First-principles data

crystal & case & theory & remark & result \\
\hline
(0001) surface of ruthenium carrying 1.0 Cl per nm² on the terrace & etch step *RuO + *Cl → RuOCl(g) (the Ru is an adatom, and takes Cl from the terrace), surface area of 1.01 nm² per cell & rev-vdW-DF2//r2SCAN+rVV10 & not checked against measurements & ΔE$_{rxn}$ (to adsorbed products) -0.04 eV \\
reaction Al(N(CH3)2)(dmap)* → Al(N(CH3)2)* + dmap* on Al-terminated θ-CuAl2(001) & dmap: 1-dimethylamino-2-propoxide & RPBE//rev-vdW-DF2 & this method puts whole depositions too far uphill & Δ$_{r}$E for separately adsorbed species 0.07 eV \\
4H-SiC(0001):H (one Si–H bond per topmost Si) & reaction Si-H* + RuCp2 → Si-Ru(C5H5)* + CpH (RuCp2 = bis(cyclopentadienyl)ruthenium), A = 0.98 nm² per cell & optB88-vdW//r2SCAN+rVV10 & not checked against measurements; on the hexagonally stacked one of this polytype's two terraces & reaction energy from the separated reactants to the separated products 1.50 eV \\
decomposition of adsorbed Mo(CO)$_{2}$ to adsorbed Mo(CO) and adsorbed CO on the Mo(110) surface & - & r2SCAN+rVV10//rev-vdW-DF2 & this method puts whole depositions too far uphill & Δ$_{r}$E for separately adsorbed species 0.55 eV \\
reaction Al(acac)(CH3)* → Al(CH3)* + acac* on Al-terminated RuAl(100) & acac: acetylacetonate & r2SCAN+rVV10//rev-vdW-DF2 & this method puts whole depositions too far uphill & Δ$_{r}$E for separately adsorbed species 2.43 eV \\
Mo(NH)F$_{4}$* dissociation to MoF$_{4}$* + NH* on β-Mo$_{2}$N(001) (Mo/N termination) & - & RPBE//rev-vdW-DF2 & this method puts whole depositions too far uphill & Δ$_{r}$E for separately adsorbed species 0.13 eV \\
decomposition of surface-bound CH$_{3}$C(CH)CH$_{2}$ to surface-bound CH$_{3}$C(CH)CH and hydrogen adatom on W(110) & - & RPBE//rev-vdW-DF2 & not checked against measurements & Δ$_{r}$E for separately adsorbed species -0.53 eV \\
a-CaMgSi$_{2}$O$_{6}$ & reaction Si-O + H2O → Si-OH + H-O of one molecule with one Si-O bond, for cleavage of one typical Si–O bond of length 1.59 Å, Si center bound to 4 O, departing O bound to 1 Si and 2 Ca, angles at O of 129° and 130° to the bond & rev-vdW-DF2 on r2SCAN+rVV10 geometries & the same calculation in r2SCAN+rVV10 missed its lab check on reaction energies; a learned potential made the glass; other bonds change too; the search is unsure in glasses with a metal; the attacked bond doesn't fully break & energy change on reaction, starting from the free gas and the gas-free glass (negative when favoured) 0.51 eV \\
Si(100)-(2×1), with one F on each dimer atom & etch step (*Si)GeF3 + *Si-F → *Si + *Si + GeF4(g) (GeF4 leaving, with a neighbour's F; once the site has reacted with 2 F2; Ge in place of the reacting Si atom), 1.18 nm² cell & HSE06-D3(BJ)//r2SCAN+rVV10 & r2SCAN+rVV10 missed its lab check on desorption & energy of reaction with the products at infinite separation 2.31 eV; ΔE$_{des}$ of the gaseous product 0.45 eV \\
pristine NiO(100) surface & etch step *Ni + *OH + HCl(g) → *Ni-Cl + H2O(g) (HCl turning OH into H2O; once the site has reacted with 1 HCl), surface area of 1.38 nm² per cell & HSE06-D3(BJ)//r2SCAN+rVV10 & not checked against measurements; no Hubbard U; other bonds change too & most favorable ΔE$_{r}$ among the sites examined, with reactants and products both at infinite separation -0.07 eV \\
N(CH$_{3}$)$_{2}$ ligand loss, Al(N(CH$_{3}$)$_{2}$)Br$_{2}$* → AlBr$_{2}$* + N(CH$_{3}$)$_{2}$*, on the Al/Sc-terminated (111) face of Al$_{3}$Sc & - & optB88-vdW//rev-vdW-DF2 & this method puts whole depositions too far uphill & Δ$_{r}$E for separately adsorbed species 0.36 eV \\
pristine TiN(100) & reaction pyrrole → NC4H4* + H* (by N-H scission, with the H going to the surface's N), A = 1.16 nm² per cell & RPBE//r2SCAN+rVV10 & not checked against measurements & reaction energy before product desorption, relative to the separated reactants 0.76 eV \\